First-principles data

1. I41/a BaMoO4(001) on Pm-3m SrMnO3(100): r²SCAN+rVV10 ideal work of separation 1.41 J m⁻², shortest nearest-neighbor distance across the interface 2.01 Å, interface dipole -1.07 eV
2. amorphous-SiO₂/mostly crystalline HfO₂ interface with an oxide layer of La and Mg in a 75:25 ratio: DFT-r2SCAN (remark: a learned potential made the glass) threshold voltage shift -0.544 V, change in thickness on adding the layer 2.555 Å, relative energy per cation (crystalline oxide = 0) -0.450 eV
3. YRh₂(110)/ZrSe₃(001) junction: r²SCAN+rVV10 shortest nearest-neighbor distance across the interface 2.54 Å, interface dipole -0.80 eV
4. cubic CdSe(110) with a GeS(100) overlayer: r²SCAN+rVV10 with HSE06 band edges valence band offset of GeS with respect to CdSe 0.84 eV, conduction band offset of GeS with respect to CdSe 1.14 eV
5. La₀.₈Sc₀.₂O₁.₅/GaN gate stack: dielectric-dependent PBE0 (remark: a learned potential made the glass) calculated dielectric film band gap (E_g) 5.325 eV
6. Se in place of As or P at the interface of In0.5Ga0.5As on InP(001), 1.43×10¹⁴ per cm²: DFT-HSE06 segregation energy E_seg from the InP interior -0.06 eV, segregation energy E_seg from the In₀.₅Ga₀.₅As interior 0.00 eV, energy of partitioning from InP into In₀.₅Ga₀.₅As -0.06 eV
7. InₓAl₁₋ₓP (x = 0.75)/InₓAl₁₋ₓP (x = 0.375) heterojunction, (001) orientation, at the in-plane lattice constant of GaAs: HSE06 with spin–orbit coupling conduction band offset of In₀.₃₇₅Al₀.₆₂₅P with respect to In₀.₇₅Al₀.₂₅P -0.126 eV, valence band offset of In₀.₇₅Al₀.₂₅P with respect to In₀.₃₇₅Al₀.₆₂₅P 0.265 eV, calculated energy gap of In₀.₇₅Al₀.₂₅P 2.002 eV, calculated energy gap of In₀.₃₇₅Al₀.₆₂₅P 2.141 eV
8. Zr₅Al₃C(10-10) on FeS₂(100): r²SCAN+rVV10 with HSE06 band edges (remark: this method failed a lab check: a barrier's change between two metals on one substrate) n-type barrier height 0.29 eV, p-type barrier height 1.95 eV